Computed values

cubic Hg2HfDy (Fm-3m) by r2SCAN (remark: 4f moments left out) => largest atomic moment 0.45 μB, magnetisation 0.13 T, size of the spin polarisation at Fermi level 55 %, lead of parallel spins over the best other order 41 meV per magnetic atom
monoclinic HgI2O6 (P2_1/c) by r2SCAN+rVV10 => bulk modulus 49 GPa
Tl3FeS4 (C2) by HSE06 => calculated least direct gap 1.84 eV
AgZn2GaSe4 (I-42m) by r2SCAN => volume 23.8 Å³/atom
tetragonal Zr4N3 (I4/mmm) by r2SCAN => volume 13.8 Å³/atom
YAl7N8 (P3m1) by r2SCAN => formation energy -1.54 eV/atom
monoclinic Al4Co2O9 (C2/m) by r2SCAN => bulk modulus 206 GPa
trigonal MoW3Hg2Se6S2 (P-3m1) by HSE06 => calculated least direct gap 0.69 eV